Q: What does PBE-D4 give for Hf-doped SiO₂ of OFF topology with 0 Ge atoms?
A: The E_b(H2O) is 57.9 kJ mol⁻¹, the E_b(CH3CN) is 90.3 kJ mol⁻¹, the density ρ is 1.74 g/cm³ and the limiting pore aperture is 6.0 Å.